At the r2SCAN level, orthorhombic PtPdW in Imm2 shows a field gradient Vzz (Pt) of -3.54 ×10²¹ V/m² and a field gradient's asymmetry (Pt) of 0.64.
According to r2SCAN, the 197Au Mössbauer spectrum of Cu3Au2Zn6 in Imm2 has a quadrupole splitting (Au) of -1.75 mm/s, a field gradient Vzz (Au) of -16.0 ×10²¹ V/m² and a field gradient's asymmetry (Au) of 0.41.